Calculated properties

When SrPt₄Si₁₂ [Im-3] is calculated with r2SCAN meta-GGA, the average Bader volume of Sr is 17.3 Å³, the average Bader volume of Pt is 24.0 Å³ and the average Bader volume of Si is 15.2 Å³.